dielectric-dependent r²SCAN hybrid on r²SCAN geometries run on In1 P1 (space group F-43m, no. 216), carbon on the phosphorus sublattice at the P-core 30° Shockley partial dislocation, Burgers vector 1/6⟨112⟩, line along ⟨110⟩, glide plane (111), core structure: glide set, with its core atoms paired along the line, one defect per 16.7 Å of line (remark: the same calculation in r2SCAN missed its lab check in Si; includes the potential of a charged line, which depends on the cell) finished: Eb to the dislocation (q = -1, Eb > 0 attractive) = 0.40 eV
HSE06 on r²SCAN geometries run on C1 Si1 (space group P63mc, no. 186), helium interstitial at an a-type edge dislocation threading along [0001], 4H polytype, Burgers vector 1/3⟨11-20⟩, line along [0001], glide plane (1-100), lowest core structure found, one defect per 10.1 Å of line (remark: the same calculation in r2SCAN missed its lab check in Si; may not be converged with the cell's size; a better reconstructed core would probably bind less) finished: Eb to the dislocation (q = 0, Eb > 0 attractive) = 1.51 eV
dielectric-dependent r²SCAN hybrid on r²SCAN geometries run on Si (space group Fd-3m, no. 227), Bi substituting for Si at the 90° Shockley partial, Burgers vector 1/6⟨112⟩, line along ⟨110⟩, glide plane (111), core structure: glide set, with the single-period reconstruction, one defect per 15.4 Å of line (remark: the same calculation in r2SCAN missed its lab check) finished: Eb to the dislocation (q = +1, Eb > 0 attractive) = 0.47 eV
HSE06 on r²SCAN geometries run on As1 Ga1 (space group F-43m, no. 216), Li_i at the As core of the full 60° dislocation, Burgers vector 1/2⟨110⟩, line along ⟨110⟩, glide plane (111), core structure: glide set, with a 5/7 ring and a single period, one defect per 16.0 Å of line (remark: the same calculation in r2SCAN missed its lab check in Si; includes the potential of a charged line, which depends on the cell) finished: Eb to the dislocation (q = +1, Eb > 0 attractive) = 0.65 eV